{"formula": "TiGeTe₆", "sg": "C2/m, #12", "case": "atomically thin sheet, 2 layers", "xc": "rVV10", "electron affinity (EA) [eV]": 4.64}
{"formula": "Mg₂MnGaN₄", "sg": "Pmn2₁, #31", "case": "(110) slab, 8.5 Å film", "xc": "WC", "electron affinity (EA) [eV]": 3.01}
{"formula": "Hf2ZrSn2S10", "sg": "Cm", "case": "sheet, 1 layer", "xc": "r2SCAN+D3(BJ)", "electron affinity (EA) [eV]": 5.72}
{"formula": "Tl₂ReBr₆", "sg": "C2/m, #12", "case": "atomically thin sheet, 2 layers", "xc": "vdW-DF2", "remark": "not the ground state", "electron affinity (EA) [eV]": 5.30}